Computed values

Calculations on Ga2SeS (P63mc) (ε_[1-100] = -2%, uniaxial) with PBE+D3 yield a calculated lowest direct band-gap energy E_dir of 1.184 eV. With GW (G0W0 from PBE), we obtain for silver nitrite (Imm2) (ε_[100] = +2.4%, uniaxial) a calculated lowest direct band-gap energy E_dir of 3.644 eV.